First-principles data

- gallium(III) arsenide, (110)-oriented surface, 12.2 Å thick film: HSE06@PBE E_vac − E_VBM 5.26 eV [lab value: ionisation energy 5.47 eV ((110) face, 300 K, photoelectric threshold)]